DFT results

compound, system, method, remark, result
amorphous In-Ga-Zn oxide (In:Ga:Zn = 10:1:1), "O atom (bonded to 2 In and 1 Ga; 3.94 Å from the defect) at an O vacancy (charge 0; the missing O was bonded to 3 In; nearest metals In at 1.7 Å, In at 2.1 Å, In at 2.1 Å, In at 3.1 Å and In at 3.6 Å)", r2SCAN meta-GGA, such values missed their lab check; a learned potential made the glass, quadrupole coupling C_Q of ¹⁷O 4.56 MHz; field-gradient asymmetry η 0.54
fcc Cs, relaxed using the r2SCAN functional, r2SCAN meta-GGA, -, ballistic conductance per area (across the (001) plane) 0.236 ×10¹⁵ S/m²; ballistic conductance per area (across the (110) plane) 0.241 ×10¹⁵ S/m²; ballistic conductance per area (across the (111) plane) 0.234 ×10¹⁵ S/m²